Computed values

| crystal | space group | system | functional | remark | ionization energy [eV] |
|---|---|---|---|---|---|
| ordered Cd0.5Hg0.5S | No. 31 | (100) slab, 8.5 Å film | HSE06@PBE | - | 6.54 |
| MgCd2SeTe2 | No. 8 | (010) slab, 11.2 Å film | LAK | - | 5.87 |
| ordered In0.6Al0.4P | No. 119 | (100) slab, 6.1 Å film | PBE | - | 5.27 |
| In2GaAlN4 | No. 156 | (11-20) slab, 6.7 Å film | r2SCAN+D3(BJ) | - | 5.62 |
| Li4C2PN3 | No. 38 | (110) slab, 8.0 Å film | PBEsol | - | 4.92 |
| Ge2N2O | No. 44 | (110) slab, 5.9 Å film | PBE | - | 6.42 |
| ZrGeO4 (zirconium germanate) | No. 88 | (001) slab, 10.5 Å film | BLYP | - | 7.39 |
| ordered GaP0.2As0.8 | No. 160 | (11-20) slab, 6.0 Å film | PBE | - | 5.08 |
| ZrNCl | R-3m | sheet, 1 layer | PBE+D3(BJ) | - | 6.67 |
| GaAlPSb | No. 160 | (11-20) slab, 6.2 Å film | PBE | - | 5.04 |
| ordered Sc2Se0.5S2.5 | - | neutral sulfur-site vacancy (site 3 of 5) in a sheet, 30-atom cell | LDA | doubtful | 5.38 |
| Tl2CO | No. 156 | (11-20) slab, 3.8 Å film | PBE | - | 5.16 |